Calculated properties

When the (010) facet of AlPd2Sr (Pmmn, #59) (d_slab = 6.9 Å) is calculated with mBEEF (remark: doubtful), the near-Fermi-level density of states (DOS, window half-width ≈ 0.2 eV) is 0.358 states/eV per atom.
When GaCr2V2Se8 (Imm2, #44) is calculated with HSEsol, the largest local spin magnetic moment μ_spin is 3.116 μ_B.
When TaCa3N3 (Cmcm, #63) is calculated with PET-MAD-S 1.6 (machine-learned potential), the formation energy from the elements is -1.27 eV/atom.
We ran MACE-MPA-0 (machine-learned potential) on a neutral As vacancy (site 2 of 6) in GaAl6PAs6 (R3m) (42-atom cell, from the pure elements) and found that its formation energy E_f is 3.38 eV.
When the (010) facet of SnPb2SSe2 (Imm2, #44) (d_slab = 12.0 Å) is calculated with HSEsol, the calculated lowest direct band-gap energy E_dir is 1.458 eV.
When Eu2SeS3 (Imm2) is calculated with GGA-PBEsol, the formation energy from the elements is -1.49 eV/atom.
When a neutral Se vacancy (site 3 of 5) in a sheet of Hf3Zr2Se10 (30-atom cell) is calculated with GGA-PBEsol, the vacuum work function is 4.84 eV.
We ran TM on an isolated sheet of SbAsO3 (P2_1/c, #14) (1 layer thick) (remark: doubtful: it includes the strain energy of another functional's geometry) and found that its formation energy from the elements is -1.32 eV/atom.
When Ga3AlP4 (C2221) is calculated with PBEsol+D3(BJ), the calculated largest gap near E_F is 1.492 eV and the calculated energy separation between the highest filled and lowest empty states is 1.492 eV.
We ran LDA on NbTaY6O14 (C2, #5) and found that its m_e* is 1.17 m₀.
We ran HSE on neutral antisite Ge on the Al sublattice (Ge_Al) in Al3RhLa3Ge2 (P31m, #157) (27-atom supercell, referenced to the pure elements) (remark: doubtful: it includes the strain energy of another functional's geometry) and found that its formation energy E_f is 0.37 eV.
When the (010) facet of Au3YCa2 (Cmmm, #65) (d_slab = 15.2 Å) is calculated with HSE, the vacuum work function is 2.86 eV.
We ran N12 on the (11-20) facet of GaPdO2 (R-3m, #166) (d_slab = 13.2 Å) and found that its near-Fermi-level density of states (DOS, window half-width ≈ 0.2 eV) is 0.172 states/eV per atom.
When the (11-20) facet of PtCaP (P6_3/mmc, #194) (d_slab = 8.0 Å) is calculated with HSE, the near-Fermi-level density of states (DOS, window half-width ≈ 0.2 eV) is 0.429 states/eV per atom.
When V5Ge (Cmmm, #65) is calculated with GGA-PBEsol, the near-Fermi-level density of states (DOS, window half-width ≈ 0.2 eV) is 0.911 states/eV per atom, the Voigt–Reuss–Hill shear modulus is 69.33 GPa, the VRH Young's modulus is 186.2 GPa, the Voigt-Reuss-Hill Poisson ratio ν_VRH is 0.343, the v_L (polycrystal) is 6.463 km/s and the polycrystalline transverse sound velocity is 3.159 km/s.
When the neutral Se vacancy (V_Se) (site 2 of 5) in Zn5CdSSe5 (Cm, #8) (cell size N_atoms = 36) is calculated with M08-SO (remark: doubtful: the step to a band edge, which was taken from another method's bands, may not hold here), the calculated largest gap near E_F is 4.329 eV and the calculated energy separation between the highest filled and lowest empty states is 4.329 eV.
We ran r²SCAN on the (110) facet of SnCoFeTi (F-43m, #216) (d_slab = 8.5 Å) (remark: doubtful) and found that its γ_surf is 1.64 J/m².
We ran GGA-PBEsol on K substituting for Ba (8-fold site) in Ba4IrO6 (R-3c) (1 in 16) and found that its net magnetic moment of the simulation cell (spin only) is 4.997 μ_B and its largest local spin magnetic moment μ_spin is 0.587 μ_B.
When the (100) facet of W4Nb (C2/m, #12) (d_slab = 13.0 Å) is calculated with HSE03, the vacuum work function is 4.37 eV.
When a Mo-on-Ta substitution (Mo_Ta) in lithium tantalate (Cmcm, #63) (substitution level 1/6) is calculated with GGA-PBEsol (remark: doubtful), the largest local spin magnetic moment μ_spin is 0.784 μ_B.
We ran PBEsol+DMFT on a Pb-on-Ir substitution (Pb_Ir) in IrTi3O (Cmcm, #63) (substitution level 1/6) and found that its highest long-lived on-site d-electron moment in the paramagnetic (PM) phase is 0.201 μ_B and its maximum equal-time d-shell moment is 1.630 μ_B.
We ran HSE on the (100) facet of InKTe2 (I4/mcm, #140) (d_slab = 8.6 Å) and found that its VBM depth below vacuum is 5.96 eV.
When the (100) facet of Cu2La4O (I4/mmm, #139) (d_slab = 12.3 Å) is calculated with r2SCAN+rVV10, the vacuum work function is 2.60 eV.
When the (110) facet of Sr2ZnPBi (Cmc2_1, #36) (d_slab = 8.5 Å) is calculated with GGA-PBEsol, the VBM depth below vacuum is 2.62 eV.
When the (100) facet of GaScY (Pnma, #62) (d_slab = 7.6 Å) is calculated with LDA, the near-Fermi-level density of states (DOS, window half-width ≈ 0.2 eV) is 1.037 states/eV per atom.
We ran r2SCAN+rVV10 on MnFe2Pd2Ni7 (P-4m2) and found that its near-Fermi-level density of states (DOS, window half-width ≈ 0.4 eV) is 0.543 states/eV per atom, its DOS spin polarization near E_F is -48.44 % and its largest local spin magnetic moment μ_spin is 3.877 μ_B.
We ran GGA-PBEsol on MgLaCuZn (F-43m) and found that its near-Fermi-level density of states (DOS, window half-width ≈ 0.4 eV) is 0.539 states/eV per atom.
We ran r²SCAN on a (11-20)-cut slab of ZnKP (film thickness ~10 Å, plane indexed on the ordered lattice, Rb replacing the outermost K atoms) and found that its electron affinity (EA) is 2.01 eV.
When a sheet of Ta2BSe2 (R-3m) (2 layers) is calculated with LDA, the near-Fermi-level density of states (DOS, window half-width ≈ 0.2 eV) is 0.358 states/eV per atom.
We ran PBEsol+DMFT on Mg2CoAs2O8 (P-1) and found that its highest long-lived on-site d-electron moment in the paramagnetic (PM) phase is 2.887 μ_B and its maximum equal-time d-shell moment is 2.913 μ_B.
We ran PET-OMAD-S (machine-learned potential) on Ag2AsS3 (Imm2) and found that its mean atomic volume is 21.6 Å³/atom.
We ran r²SCAN on a Se-on-O substitution (Se_O) in CuScOS (R-3m, #166) (substitution level 1/8) and found that its calculated largest gap near E_F is 1.096 eV and its calculated energy separation between the highest filled and lowest empty states is 1.096 eV.